First-principles data

periclase (MgO), As_i, defects of charge +3 at 1 × 10²⁰ cm⁻³, no scattering by free electrons or holes by PBEsol (partly with r2SCAN force constants) + T-matrix and Boltzmann transport (remark: the same calculation in r2SCAN missed its lab check on dopants that give free carriers; the defect's scattering is probably a little low) → ⟨τph-def⁻¹⟩ at 2 THz 45 ns⁻¹, ⟨τph-def⁻¹⟩ at 3 THz 280 ns⁻¹, ⟨τph-def⁻¹⟩ at 4 THz 520 ns⁻¹, ⟨τph-def⁻¹⟩ at 6 THz 350 ns⁻¹, ⟨τph-def⁻¹⟩ at 8 THz 290 ns⁻¹, ⟨τph-def⁻¹⟩ at 12 THz 380 ns⁻¹
3C-SiC (F-43m), Hf_C, 1×10²⁰ cm⁻³ neutral defects, hafnium relaxed off-site into a vacancy–interstitial-like configuration by PBEsol (partly with r2SCAN force constants) + T-matrix and Boltzmann transport (remark: the same calculation in r2SCAN missed its lab check; from a small supercell, whose images affect the defect strongly) → ⟨τph-def⁻¹⟩ at 2 THz 11 ns⁻¹, ⟨τph-def⁻¹⟩ at 3 THz 1100 ns⁻¹, ⟨τph-def⁻¹⟩ at 4 THz 86 ns⁻¹, ⟨τph-def⁻¹⟩ at 6 THz 160 ns⁻¹, ⟨τph-def⁻¹⟩ at 8 THz 210 ns⁻¹, ⟨τph-def⁻¹⟩ at 12 THz 200 ns⁻¹
wurtzite ZnO (P6_3mc), Sb_Zn, defects of charge +3 at 1 × 10²⁰ cm⁻³, no scattering by free electrons or holes by PBEsol (partly with r2SCAN force constants) + T-matrix and Boltzmann transport (remark: the same calculation in r2SCAN missed its lab check on dopants that give free carriers; the defect's scattering is probably a little low; the change in the bonds probably reaches beyond the atoms calculated) → ⟨τph-def⁻¹⟩ at 1.5 THz 100 ns⁻¹, ⟨τph-def⁻¹⟩ at 2 THz 29 ns⁻¹, ⟨τph-def⁻¹⟩ at 3 THz 99 ns⁻¹, ⟨τph-def⁻¹⟩ at 4 THz 80 ns⁻¹
bixbyite In2O3 (Ia-3), V on In's site, C2-symmetric In site, charge +2, no free-carrier scattering, 1e20 defects/cm³ by PBEsol (partly with r2SCAN force constants) + T-matrix and Boltzmann transport (remark: the same calculation in r2SCAN missed its lab check on dopants that give free carriers; the defect's scattering is probably a little low) → ⟨τph-def⁻¹⟩ at 0.5 THz 0.066 ns⁻¹, ⟨τph-def⁻¹⟩ at 1 THz 0.99 ns⁻¹, ⟨τph-def⁻¹⟩ at 1.5 THz 4.8 ns⁻¹, ⟨τph-def⁻¹⟩ at 2 THz 18 ns⁻¹, ⟨τph-def⁻¹⟩ at 3 THz 100 ns⁻¹, ⟨τph-def⁻¹⟩ at 4 THz 100 ns⁻¹
wurtzite GaN (P63mc), S on N's site, charge +1, no free-carrier scattering, 1e20 defects/cm³ by HSE06 (partly with r2SCAN force constants) + T-matrix and Boltzmann transport (remark: the same calculation in r2SCAN missed its lab check on dopants that give free carriers; the defect's scattering is probably a little low) → ⟨τph-def⁻¹⟩ at 1 THz 0.019 ns⁻¹, ⟨τph-def⁻¹⟩ at 1.5 THz 0.12 ns⁻¹, ⟨τph-def⁻¹⟩ at 2 THz 0.48 ns⁻¹, ⟨τph-def⁻¹⟩ at 3 THz 6.4 ns⁻¹, ⟨τph-def⁻¹⟩ at 4 THz 79 ns⁻¹, ⟨τph-def⁻¹⟩ at 6 THz 42 ns⁻¹
diamond-cubic Ge, substitutional vanadium atom, charge state -1, 2 unpaired electrons, free-carrier scattering neglected, defect concentration 1 × 10²⁰ cm⁻³ by PBEsol (partly with r2SCAN force constants) + T-matrix and Boltzmann transport (remark: the same calculation in r2SCAN missed its lab check on dopants that give free carriers; leaves out scattering by the defect's spin or reorientation; from a small supercell, whose images affect the defect strongly; the host's gap nearly or wholly closes in this functional) → ⟨τph-def⁻¹⟩ at 0.5 THz 0.13 ns⁻¹, ⟨τph-def⁻¹⟩ at 1 THz 3.0 ns⁻¹, ⟨τph-def⁻¹⟩ at 1.5 THz 59 ns⁻¹, ⟨τph-def⁻¹⟩ at 2 THz 120 ns⁻¹, ⟨τph-def⁻¹⟩ at 3 THz 63 ns⁻¹, ⟨τph-def⁻¹⟩ at 4 THz 4.9 ns⁻¹
zincblende GeSi, La_Ge, ordered structure, charge state -1, off-center La resembling an interstitial–vacancy pair, free-carrier scattering neglected, defect concentration 1 × 10²⁰ cm⁻³ by PBEsol (partly with r2SCAN force constants) + T-matrix and Boltzmann transport (remark: the same calculation in r2SCAN missed its lab check on dopants that give free carriers; from a small supercell, whose images affect the defect strongly; the real, disordered material conducts heat much less well; rough, as an atom is too loosely held to be harmonic) → ⟨τph-def⁻¹⟩ at 0.5 THz 0.34 ns⁻¹, ⟨τph-def⁻¹⟩ at 1 THz 8.5 ns⁻¹, ⟨τph-def⁻¹⟩ at 1.5 THz 190 ns⁻¹, ⟨τph-def⁻¹⟩ at 2 THz 180 ns⁻¹, ⟨τph-def⁻¹⟩ at 3 THz 140 ns⁻¹, ⟨τph-def⁻¹⟩ at 4 THz 140 ns⁻¹
diamond (C), Cu_C, charge state -1, 2 unpaired electrons, free-carrier scattering neglected, defect concentration 1 × 10²⁰ cm⁻³ by r2SCAN + T-matrix and Boltzmann transport (remark: this method missed its lab check on dopants that give free carriers; leaves out scattering by the defect's spin or reorientation; rough, as its spin state depends on the k-points) → ⟨τph-def⁻¹⟩ at 4 THz 4.6 ns⁻¹, ⟨τph-def⁻¹⟩ at 6 THz 270 ns⁻¹, ⟨τph-def⁻¹⟩ at 8 THz 510 ns⁻¹, ⟨τph-def⁻¹⟩ at 12 THz 200 ns⁻¹, ⟨τph-def⁻¹⟩ at 16 THz 150 ns⁻¹, ⟨τph-def⁻¹⟩ at 24 THz 120 ns⁻¹
Si-I, W_i, neutral defects at 1e20 cm⁻³ by HSE06 (partly with r2SCAN force constants) + T-matrix and Boltzmann transport (remark: the same calculation in r2SCAN missed its lab check; from a small supercell, whose images affect the defect strongly) → ⟨τph-def⁻¹⟩ at 1 THz 1.3 ns⁻¹, ⟨τph-def⁻¹⟩ at 1.5 THz 8.8 ns⁻¹, ⟨τph-def⁻¹⟩ at 2 THz 42 ns⁻¹, ⟨τph-def⁻¹⟩ at 3 THz 300 ns⁻¹, ⟨τph-def⁻¹⟩ at 4 THz 240 ns⁻¹, ⟨τph-def⁻¹⟩ at 6 THz 210 ns⁻¹
zincblende InP, F_i, defects of charge -1 at 1 × 10²⁰ cm⁻³, no scattering by free electrons or holes by HSE06 (partly with r2SCAN force constants) + T-matrix and Boltzmann transport (remark: the same calculation in r2SCAN missed its lab check on dopants that give free carriers; the defect's scattering is probably a little low) → ⟨τph-def⁻¹⟩ at 0.5 THz 0.029 ns⁻¹, ⟨τph-def⁻¹⟩ at 1 THz 0.69 ns⁻¹, ⟨τph-def⁻¹⟩ at 1.5 THz 6.7 ns⁻¹, ⟨τph-def⁻¹⟩ at 2 THz 32 ns⁻¹, ⟨τph-def⁻¹⟩ at 3 THz 26 ns⁻¹
zincblende GaAs, Gd_Ga, neutral defects at 1e20 cm⁻³ by PBEsol (partly with r2SCAN force constants) + T-matrix and Boltzmann transport (remark: the same calculation in r2SCAN missed its lab check; from a small supercell, whose images affect the defect strongly) → ⟨τph-def⁻¹⟩ at 0.5 THz 0.36 ns⁻¹, ⟨τph-def⁻¹⟩ at 1 THz 95 ns⁻¹, ⟨τph-def⁻¹⟩ at 1.5 THz 66 ns⁻¹, ⟨τph-def⁻¹⟩ at 2 THz 89 ns⁻¹, ⟨τph-def⁻¹⟩ at 3 THz 52 ns⁻¹, ⟨τph-def⁻¹⟩ at 4 THz 8.9 ns⁻¹
wurtzite BeO, B_Be, defects of charge +1 at 1 × 10²⁰ cm⁻³, no scattering by free electrons or holes by HSE06 (partly with r2SCAN force constants) + T-matrix and Boltzmann transport (remark: the same calculation in r2SCAN missed its lab check on dopants that give free carriers; the defect's scattering is probably a little low) → ⟨τph-def⁻¹⟩ at 3 THz 0.036 ns⁻¹, ⟨τph-def⁻¹⟩ at 4 THz 0.15 ns⁻¹, ⟨τph-def⁻¹⟩ at 6 THz 1.1 ns⁻¹, ⟨τph-def⁻¹⟩ at 8 THz 5.1 ns⁻¹, ⟨τph-def⁻¹⟩ at 12 THz 41 ns⁻¹, ⟨τph-def⁻¹⟩ at 16 THz 82 ns⁻¹
wurtzite AlN, Ni_i, charge state +2, 2 unpaired electrons, free-carrier scattering neglected, defect concentration 1 × 10²⁰ cm⁻³ by HSE06 (partly with r2SCAN force constants) + T-matrix and Boltzmann transport (remark: the same calculation in r2SCAN missed its lab check on dopants that give free carriers; the defect's scattering is probably a little low; leaves out scattering by the defect's spin or reorientation) → ⟨τph-def⁻¹⟩ at 2 THz 0.78 ns⁻¹, ⟨τph-def⁻¹⟩ at 3 THz 4.9 ns⁻¹, ⟨τph-def⁻¹⟩ at 4 THz 21 ns⁻¹, ⟨τph-def⁻¹⟩ at 6 THz 180 ns⁻¹, ⟨τph-def⁻¹⟩ at 8 THz 120 ns⁻¹, ⟨τph-def⁻¹⟩ at 12 THz 150 ns⁻¹
B3 AlAs, B_i, defects of charge +1 at 1 × 10²⁰ cm⁻³, no scattering by free electrons or holes by HSE06 (partly with r2SCAN force constants) + T-matrix and Boltzmann transport (remark: the same calculation in r2SCAN missed its lab check on dopants that give free carriers; the defect's scattering is probably a little low; from a small supercell, whose images affect the defect strongly) → ⟨τph-def⁻¹⟩ at 0.5 THz 0.060 ns⁻¹, ⟨τph-def⁻¹⟩ at 1 THz 1.5 ns⁻¹, ⟨τph-def⁻¹⟩ at 1.5 THz 24 ns⁻¹, ⟨τph-def⁻¹⟩ at 2 THz 190 ns⁻¹, ⟨τph-def⁻¹⟩ at 3 THz 67 ns⁻¹, ⟨τph-def⁻¹⟩ at 4 THz 58 ns⁻¹
GaInZnO4 (R3m), Mg_In, ordered approximant, net defect charge -1 e, 1×10²⁶ defects/m³, e-ph scattering omitted by HSE06 (partly with r2SCAN force constants) + T-matrix and Boltzmann transport (remark: the same calculation in r2SCAN missed its lab check on dopants that give free carriers; the defect's scattering is probably a little low; the real, disordered material conducts heat much less well) → ⟨τph-def⁻¹⟩ at 0.5 THz 0.014 ns⁻¹, ⟨τph-def⁻¹⟩ at 1 THz 0.21 ns⁻¹, ⟨τph-def⁻¹⟩ at 1.5 THz 0.97 ns⁻¹, ⟨τph-def⁻¹⟩ at 2 THz 2.3 ns⁻¹, ⟨τph-def⁻¹⟩ at 3 THz 26 ns⁻¹, ⟨τph-def⁻¹⟩ at 4 THz 35 ns⁻¹
c-BAs, Se_As, defects of charge +1 at 1 × 10²⁰ cm⁻³, no scattering by free electrons or holes by PBEsol (partly with r2SCAN force constants) + T-matrix and Boltzmann transport (remark: the same calculation in r2SCAN missed its lab check on dopants that give free carriers) → ⟨τph-def⁻¹⟩ at 1.5 THz 0.0072 ns⁻¹, ⟨τph-def⁻¹⟩ at 2 THz 0.022 ns⁻¹, ⟨τph-def⁻¹⟩ at 3 THz 0.12 ns⁻¹, ⟨τph-def⁻¹⟩ at 4 THz 0.78 ns⁻¹, ⟨τph-def⁻¹⟩ at 6 THz 3.0 ns⁻¹, ⟨τph-def⁻¹⟩ at 8 THz 12 ns⁻¹
β-Ga2O3 (C2/m), S_O, 1×10²⁰ cm⁻³ neutral defects on three-coordinate oxygen sites bonded to two octahedral gallium atoms by HSE06 (partly with r2SCAN force constants) + T-matrix and Boltzmann transport (remark: the same calculation in r2SCAN missed its lab check; the longest shear waves are probably too slow) → ⟨τph-def⁻¹⟩ at 1 THz 0.081 ns⁻¹
monoclinic HfO2, C_Hf, q = -4, C relaxed off-site to a vacancy–interstitial-like geometry, no electron–phonon scattering, defect density 1e20 cm⁻³ by PBEsol (partly with r2SCAN force constants) + T-matrix and Boltzmann transport (remark: the same calculation in r2SCAN missed its lab check on dopants that give free carriers; the defect's scattering is probably a little low; the host's anharmonic force constants fit less well than usual) → ⟨τph-def⁻¹⟩ at 1.5 THz 28 ns⁻¹, ⟨τph-def⁻¹⟩ at 2 THz 100 ns⁻¹, ⟨τph-def⁻¹⟩ at 3 THz 150 ns⁻¹, ⟨τph-def⁻¹⟩ at 4 THz 140 ns⁻¹, ⟨τph-def⁻¹⟩ at 6 THz 170 ns⁻¹, ⟨τph-def⁻¹⟩ at 8 THz 180 ns⁻¹
wurtzite InN, Ge_In, defects of charge +1 at 1 × 10²⁰ cm⁻³, no scattering by free electrons or holes by PBEsol (partly with r2SCAN force constants) + T-matrix and Boltzmann transport (remark: the same calculation in r2SCAN missed its lab check on dopants that give free carriers; the defect's scattering is probably a little low; the host's gap nearly or wholly closes in this functional) → ⟨τph-def⁻¹⟩ at 0.5 THz 0.012 ns⁻¹, ⟨τph-def⁻¹⟩ at 1 THz 0.19 ns⁻¹, ⟨τph-def⁻¹⟩ at 1.5 THz 1.0 ns⁻¹, ⟨τph-def⁻¹⟩ at 2 THz 3.6 ns⁻¹, ⟨τph-def⁻¹⟩ at 3 THz 29 ns⁻¹, ⟨τph-def⁻¹⟩ at 4 THz 54 ns⁻¹
BN (F-43m), S_N, defects of charge +1 at 1 × 10²⁰ cm⁻³, no scattering by free electrons or holes by PBEsol (partly with r2SCAN force constants) + T-matrix and Boltzmann transport (remark: the same calculation in r2SCAN missed its lab check on dopants that give free carriers; the defect's scattering is probably a little low) → ⟨τph-def⁻¹⟩ at 3 THz 0.064 ns⁻¹, ⟨τph-def⁻¹⟩ at 4 THz 0.22 ns⁻¹, ⟨τph-def⁻¹⟩ at 6 THz 1.4 ns⁻¹, ⟨τph-def⁻¹⟩ at 8 THz 6.3 ns⁻¹, ⟨τph-def⁻¹⟩ at 12 THz 130 ns⁻¹, ⟨τph-def⁻¹⟩ at 16 THz 99 ns⁻¹
B3 AlSb, Sn_Sb, defects of charge -1 at 1 × 10²⁰ cm⁻³, no scattering by free electrons or holes by HSE06 (partly with r2SCAN force constants) + T-matrix and Boltzmann transport (remark: the same calculation in r2SCAN missed its lab check on dopants that give free carriers; the defect's scattering is probably a little low; the change in the bonds probably reaches beyond the atoms calculated) → ⟨τph-def⁻¹⟩ at 0.5 THz 0.0044 ns⁻¹, ⟨τph-def⁻¹⟩ at 1 THz 0.083 ns⁻¹, ⟨τph-def⁻¹⟩ at 1.5 THz 1.1 ns⁻¹, ⟨τph-def⁻¹⟩ at 2 THz 12 ns⁻¹, ⟨τph-def⁻¹⟩ at 3 THz 14 ns⁻¹
beta-Si3N4 (P63/m), Ti on Si's site, neutral, 1e20 defects/cm³ by HSE06 (partly with r2SCAN force constants) + T-matrix and Boltzmann transport (remark: the same calculation in r2SCAN missed its lab check; this method makes the pure crystal's conductivity far too high) → ⟨τph-def⁻¹⟩ at 2 THz 0.61 ns⁻¹, ⟨τph-def⁻¹⟩ at 3 THz 8.0 ns⁻¹, ⟨τph-def⁻¹⟩ at 4 THz 18 ns⁻¹, ⟨τph-def⁻¹⟩ at 6 THz 140 ns⁻¹, ⟨τph-def⁻¹⟩ at 8 THz 120 ns⁻¹, ⟨τph-def⁻¹⟩ at 12 THz 91 ns⁻¹
corundum (Al2O3), Be_Al, charge state +3, off-center Be, free-carrier scattering neglected, defect concentration 1×10²⁰ cm⁻³ by HSE06 (partly with r2SCAN force constants) + T-matrix and Boltzmann transport (remark: the same calculation in r2SCAN missed its lab check on dopants that give free carriers; the defect's scattering is probably a little low) → ⟨τph-def⁻¹⟩ at 2 THz 1.7 ns⁻¹, ⟨τph-def⁻¹⟩ at 3 THz 9.2 ns⁻¹, ⟨τph-def⁻¹⟩ at 4 THz 39 ns⁻¹, ⟨τph-def⁻¹⟩ at 6 THz 130 ns⁻¹, ⟨τph-def⁻¹⟩ at 8 THz 200 ns⁻¹, ⟨τph-def⁻¹⟩ at 12 THz 240 ns⁻¹
B3 AlP, Mg_Al, defects of charge -1 at 1 × 10²⁰ cm⁻³, no scattering by free electrons or holes by HSE06 (partly with r2SCAN force constants) + T-matrix and Boltzmann transport (remark: the same calculation in r2SCAN missed its lab check on dopants that give free carriers; the defect's scattering is probably a little low) → ⟨τph-def⁻¹⟩ at 1 THz 0.048 ns⁻¹, ⟨τph-def⁻¹⟩ at 1.5 THz 0.26 ns⁻¹, ⟨τph-def⁻¹⟩ at 2 THz 1.0 ns⁻¹, ⟨τph-def⁻¹⟩ at 3 THz 20 ns⁻¹, ⟨τph-def⁻¹⟩ at 4 THz 75 ns⁻¹, ⟨τph-def⁻¹⟩ at 6 THz 41 ns⁻¹